Computed values

- cubic Ir (iridium) (#225), substrate-free layer, 3.11 nm thick, parallel to the (111) plane, [101̄] transport, 14 ML slab, 300 K: r²SCAN (remark: not checked against measurements) ballistic conductance per width 70.6 G₀/nm, ballistic conductance per cross-sectional area 1.76 ×10¹⁵ S/m², ratio to the bulk's ballistic conductance per area 0.875, ratio to the bulk's conductivity (at the same constant relaxation time) 0.743
- hexagonal Ru (ruthenium) (#194), substrate-free layer, 0.68 nm thick, parallel to the (112̄0) plane, [0001] transport, 5 ML slab, 300 K: PBEsol on rescaled r2SCAN geometries (remark: not checked against measurements; functionals differ widely on its moments) ballistic conductance per width 12.4 G₀/nm, ballistic conductance per cross-sectional area 1.43 ×10¹⁵ S/m², ratio to the bulk's ballistic conductance per area 0.844, ratio to the bulk's conductivity (at the same constant relaxation time) 0.432
- cubic Cu (copper) (#225), substrate-free layer, 1.07 nm thick, parallel to the (100) plane, 6-atomic-layer slab, ordered F adsorption on the top side at a coverage of 7.8 × 10¹⁴ atoms/cm², conduction along [001] at 300 K: RPBE on rescaled r2SCAN geometries (remark: not checked against measurements) ballistic conductance per width (Fermi level shifted by -0.2 eV) 9.36 G₀/nm, ballistic conductance per width (Fermi level shifted by -0.1 eV) 8.09 G₀/nm, ballistic conductance per width (Fermi level shifted by +0.1 eV) 10.1 G₀/nm, ballistic conductance per width (Fermi level shifted by +0.2 eV) 11.6 G₀/nm